Within r2SCAN on r2SCAN+rVV10 geometries, the reaction Si-H + H2O → Si-OH + H2 of one molecule with one Si-H bond in a-SiN:H with 20 at.% H (Si44N62H26 model) (one 1.48 Å bond taken as typical, bond lengths at the attacked Si: 1.48 Å to H and 1.74, 1.75, 1.78 Å to N, outgoing H attached to 1 Si) (remark: not checked against measurements; the glass is a bond-switching model) is found to have an energy of the molecule beside the bond before it reacts (relative to the free gas and the empty glass) of -0.50 eV.
the reaction Mo(N(CH3)2)4* → Mo(CH3NCH2)(N(CH3)2)3* + H* on Si-terminated tetragonal MoSi2(112) was studied in optB88-vdW//rev-vdW-DF2 (remark: the same calculation in rev-vdW-DF2 missed its lab check), where its activation barrier from the adsorbed reactant equals 1.31 eV and its energy of the transition state relative to the gas-phase reactant equals -0.54 eV.
Within ωB97M-V/SMD//B3LYP-D4, Si(NH2)3-NHSi(NH2)3 (silicon nitride cluster model) + HF in water at the first intermediate of Si-N cleavage (3 further explicit waters, etchant at 1 mol/L, associative path; at this point: adduct) is found to have a Si-N Wiberg bond order (bond to the leaving group) of 0.72, an intrinsic atomic orbital charge on the central Si of 1.77 e, an intrinsic atomic orbital charge on the leaving N of -1.20 e and a Si-F Wiberg bond order (new bond) of 0.48.
the reaction H2* + Br* → HBr* + H* on Si/Ti-terminated C54-TiSi2(131) (axes a < b < c) was studied in optB88-vdW//rev-vdW-DF2 (remark: not checked against measurements), where its reaction energy (each species adsorbed separately) equals 2.11 eV.
Within ωB97M-V/SMD//B3LYP-D4, the aqueous cleavage of the Si-Cl bond of Si(OH)3-Cl by OH⁻ (3 further explicit waters, etchant at 1 mol/L, direct path with no adduct) (remark: this method missed its lab check) is found to have a Gibbs energy of the reactant complex relative to the separated reactants (25 °C) of -29.0 kJ/mol, a Gibbs energy of the transition state relative to the separated reactants (Si-O forms, Si-Cl breaks and 2 H transfers, 25 °C) of 7.3 kJ/mol and a Gibbs energy of the product complex relative to the separated reactants (25 °C) of -119.2 kJ/mol.
Within r2SCAN+rVV10, a substrate-free film of 6 cation layers cut parallel to (0001) from a wurtzite-type GaN crystal (P63mc) (2×2 lateral supercell (A = 35 Å²), F⁻ anions added on the positive polar face and H⁺ cations on the negative one, 3 per face) (remark: not checked against measurements) is found to have a mean bond length of F bound to 2 cations (at the polarization's positive face) of 2.09 Å, a mean Bader charge of F bound to 2 cations (at the polarization's positive face) of -0.77 e, a mean bond length of N bound to 4 cations (at the polarization's positive face) of 1.95 Å and a mean Bader charge of N bound to 4 cations (at the polarization's positive face) of -1.58 e.
K on C's site in 3C-SiC (space group F-43m) (in the growth that favours it most, with chemical potentials relative to the elements of -0.28 eV for K and -0.59 eV for C) was studied in r2SCAN with HSE06 band edges (remark: not converged with the cell's size; an unsure finite-size correction; not checked against measurements), where its formation energy with Fermi level at valence band top (charge +4) equals 5.59 eV, its formation energy with Fermi level at valence band top (charge +3) equals 6.18 eV and its formation energy with Fermi level in mid gap equals 9.52 eV.
Within ωB97M-V//r2SCAN+rVV10 with a CCSD(T) cluster correction, the etch step (*Si)2SiF2 + HCl(g) → (*Si)SiClF2 + *SiH (HCl breaking the Si-Si back bond; once the site has reacted with 1 HF) on (111) surface of silicon with one H atop every top-layer Si atom (1.15 nm² surface cell) (remark: r2SCAN+rVV10 missed its lab check on barriers) is found to have an activation barrier (from the adsorbed state) of 1.80 eV, a transition-state energy (relative to the separated reactants) of 1.61 eV and a reverse barrier of 2.33 eV.